r2SCAN+U predicts that a (100)-oriented surface of Ta₂FeO₆ in P4₂/mnm, No. 136 (2 O termination above O, from the bulk band edges) has a conduction band minimum below the vacuum level of 4.57 eV.
HSE06 hybrid DFT predicts that a (100)-oriented surface of RuAsTe in P2₁/c, No. 14 (Te termination above Ru, from the bulk band edges) has a conduction band minimum below the vacuum level of 3.77 eV.